Calculated properties

DFT-r2SCAN run on GdAuIn [P-62m] finished: bulk modulus = 91 GPa
DFT-r2SCAN run on Y-Co-Al compound Y3Co3Al [Cmcm] finished: bulk modulus = 81 GPa
r2SCAN+rVV10 run on silver indium telluride AgIn5Te8 [P-42m] finished: bulk modulus = 29 GPa
r2SCAN+U run on V(SeO3)2 [P21/c] finished: bulk modulus = 32 GPa
DFT-r2SCAN run on CsLi2(OH)3 [P21/m] finished: bulk modulus = 28 GPa
DFT-r2SCAN run on HfCo5 [F-43m] finished: bulk modulus = 180 GPa
r2SCAN+U+rVV10 run on molybdenum oxide MoO2 [R3m] finished: bulk modulus = 112 GPa
DFT-r2SCAN run on Ta-Pd-Ga compound TaPd9Ga2 [P4/mmm] finished: bulk modulus = 185 GPa
DFT-r2SCAN run on Ag2Ga2GeO6 [C2/m] finished: bulk modulus = 125 GPa
r2SCAN+rVV10 run on strontium manganese gallium phosphide SrMnGaP [P4/nmm] finished: bulk modulus = 51 GPa
DFT-r2SCAN run on ZrTi2Ni3PdAs4 [Pm] finished: bulk modulus = 145 GPa
DFT-r2SCAN run on PuOBr [P4/nmm] finished: bulk modulus = 29 GPa